Computed values

crystal	system	method	remark	result
an isolated pair of neutral O and Hf atoms	lowest electronic state found, classical scattering by the repulsive part of the potential, by centre-of-mass energy	scalar-relativistic PBE0	not checked against measurements	elastic momentum-transfer cross section Q$_{m}$ at 100 eV 2.70 Å²; elastic momentum-transfer cross section Q$_{m}$ at 300 eV 1.70 Å²; elastic momentum-transfer cross section Q$_{m}$ at 1000 eV 0.900 Å²; elastic momentum-transfer cross section Q$_{m}$ at 3000 eV 0.438 Å²
intermediate in the aqueous cleavage of the Si-Si bond of Si(SiH3)F2-SiH3 (a cluster model of silicon) by water (helped by H3PO4)	3 further explicit waters, etchant at 1 mol/L, associative path; at this point: adduct	B3LYP-D4/C-PCM	-	Si–Si distance to the leaving group 2.352 Å; new Si–O bond length 1.707 Å; ∠(new bond, bond to LG) 118 degrees